Simulation summary

With r2SCAN, we obtain for CaScNi2As2 (P6_3/mmc) an average volume per atom of 17.1 Å³ per atom.